Simulation summary

Calculations on a pair made of a substitutional carbon impurity at the phosphorus site and a substitutional carbon impurity at the phosphorus site (C$_{\mathrm{P}}$–C$_{\mathrm{P}}$) in ZB indium phosphide (charge-state-specific ground-state geometry) with HSE yield a ΔE$_{f}$ (q = +2, E$_{F}$ = E$_{VBM}$) at a hydrostatic volume change ΔV/V$_{0}$ = -1.5% of -33 meV, a ΔE$_{f}$ (q = +2, E$_{F}$ = E$_{VBM}$) at a hydrostatic volume change ΔV/V$_{0}$ = +1.5% of 15 meV, a strain-induced change in formation energy of the defect in charge state +2 with the Fermi level at the valence band maximum, most favourable orientation, (001) biaxial strain of -2% of 44 meV, a strain-induced change in formation energy of the defect in charge state +2 with the Fermi level at the valence band maximum, most favourable orientation, (001) biaxial strain of +2% of 217 meV, a strain-induced shift in formation energy for the lowest-energy defect orientation, uniaxial stress along [110], -1% strain, q = +2, E$_{F}$ = E$_{VBM}$ of 75 meV and a strain-induced shift in formation energy for the lowest-energy defect orientation, uniaxial stress along [110], +1% strain, q = +2, E$_{F}$ = E$_{VBM}$ of 49 meV. With HSE, we obtain for Y on Al's site next to Zr on Al's site in wurtzite AlN (P63mc) (in its lowest form at each charge) (remark: not checked against measurements) a ΔE$_{f}$ (q = -1, E$_{F}$ = E$_{VBM}$) at a hydrostatic volume change ΔV/V$_{0}$ = -1.5% of 455 meV, a ΔE$_{f}$ (q = -1, E$_{F}$ = E$_{VBM}$) at a hydrostatic volume change ΔV/V$_{0}$ = +1.5% of -445 meV, a change in defect formation energy at -2% biaxial strain in the (001) plane for charge state -1, with the Fermi level at the VBM of 1464 meV, a change in defect formation energy at +2% biaxial strain in the (001) plane for charge state -1, with the Fermi level at the VBM of -1447 meV, a strain-induced shift in formation energy for the lowest-energy defect orientation, uniaxial stress along [100], -1% strain, q = -1, E$_{F}$ = E$_{VBM}$ of 253 meV and a strain-induced shift in formation energy for the lowest-energy defect orientation, uniaxial stress along [100], +1% strain, q = -1, E$_{F}$ = E$_{VBM}$ of -278 meV. With HSE, we obtain for Be on C's site next to Mg on C's site in C (Fd-3m) (in its lowest form at each charge) a ΔE$_{f}$ (q = -1, E$_{F}$ = E$_{VBM}$) at a hydrostatic volume change ΔV/V$_{0}$ = -1.5% of 472 meV, a ΔE$_{f}$ (q = -1, E$_{F}$ = E$_{VBM}$) at a hydrostatic volume change ΔV/V$_{0}$ = +1.5% of -470 meV, a strain-induced change in formation energy of the defect in charge state -1 with the Fermi level at the valence band maximum, most favourable orientation, (001) biaxial strain of -2% of 804 meV, a strain-induced change in formation energy of the defect in charge state -1 with the Fermi level at the valence band maximum, most favourable orientation, (001) biaxial strain of +2% of -1482 meV, a strain-induced shift in formation energy for the lowest-energy defect orientation, uniaxial stress along [110], -1% strain, q = -1, E$_{F}$ = E$_{VBM}$ of 152 meV and a strain-induced shift in formation energy for the lowest-energy defect orientation, uniaxial stress along [110], +1% strain, q = -1, E$_{F}$ = E$_{VBM}$ of -451 meV. Calculations on a pair made of a substitutional calcium impurity at the lanthanum site and a substitutional calcium impurity at the lanthanum site (Ca$_{\mathrm{La}}$–Ca$_{\mathrm{La}}$) in rhombohedral lanthanum aluminate (charge-state-specific ground-state geometry) with HSE (remark: rough, as the host's stress is far from linear; the supercell may bias an open shell's anisotropy; not checked against measurements) yield a ΔE$_{f}$ (q = -1, E$_{F}$ = E$_{VBM}$) at a hydrostatic volume change ΔV/V$_{0}$ = -1.5% of -72 meV, a ΔE$_{f}$ (q = -1, E$_{F}$ = E$_{VBM}$) at a hydrostatic volume change ΔV/V$_{0}$ = +1.5% of 65 meV, a change in defect formation energy at +2% biaxial strain in the (001) plane for charge state -1, with the Fermi level at the VBM of -8 meV, a strain-induced shift in formation energy for the lowest-energy defect orientation, uniaxial stress along [100], -1% strain, q = -1, E$_{F}$ = E$_{VBM}$ of -105 meV and a strain-induced shift in formation energy for the lowest-energy defect orientation, uniaxial stress along [100], +1% strain, q = -1, E$_{F}$ = E$_{VBM}$ of -34 meV. Calculations on a pair made of a substitutional yttrium impurity at the hafnium site and a substitutional silicon impurity at the hafnium site (Y$_{\mathrm{Hf}}$–Si$_{\mathrm{Hf}}$) in ferroelectric orthorhombic hafnium oxide (charge-state-specific ground-state geometry) with HSE (remark: not checked against measurements) yield a ΔE$_{f}$ (q = -1, E$_{F}$ = E$_{VBM}$) at a hydrostatic volume change ΔV/V$_{0}$ = -1.5% of 185 meV, a ΔE$_{f}$ (q = -1, E$_{F}$ = E$_{VBM}$) at a hydrostatic volume change ΔV/V$_{0}$ = +1.5% of -195 meV, a change in defect formation energy at -2% biaxial strain in the (001) plane for charge state -1, with the Fermi level at the VBM of 294 meV, a change in defect formation energy at +2% biaxial strain in the (001) plane for charge state -1, with the Fermi level at the VBM of -560 meV, a change in defect formation energy at -1% strain under uniaxial stress along [100], charge state -1, Fermi level at the VBM of 69 meV and a change in defect formation energy at +1% strain under uniaxial stress along [100], charge state -1, Fermi level at the VBM of -103 meV. Calculations on Be on Ga's site next to F on O's site in beta-Ga2O3 (C2/m) (in its lowest form at each charge) with HSE (remark: not checked against measurements) yield a hydrostatic strain-induced shift in formation energy for charge state q = 0 at ΔV/V = -1.5% of -104 meV, a hydrostatic strain-induced shift in formation energy for charge state q = 0 at ΔV/V = +1.5% of 95 meV, a change in defect formation energy at -2% biaxial strain in the (001) plane for charge state 0 of -354 meV, a change in defect formation energy at +2% biaxial strain in the (001) plane for charge state 0 of 327 meV, a strain-induced shift in formation energy for charge state q = 0, uniaxial stress along [100], ε = -1% of -39 meV and a strain-induced shift in formation energy for charge state q = 0, uniaxial stress along [100], ε = +1% of 38 meV. With HSE, we obtain for a pair made of a substitutional oxygen impurity at the nitrogen site and a substitutional carbon impurity at the boron site (O$_{\mathrm{N}}$–C$_{\mathrm{B}}$) in boron nitride (BN) (No. 216) (charge-state-specific ground-state geometry) (remark: a charge isn't stable at this strain; not checked against measurements) a ΔE$_{f}$ (q = -1, E$_{F}$ = E$_{VBM}$) at a hydrostatic volume change ΔV/V$_{0}$ = -1.5% of 227 meV and a strain-induced change in formation energy of the defect in charge state -1 with the Fermi level at the valence band maximum, most favourable orientation, (001) biaxial strain of -2% of -82 meV.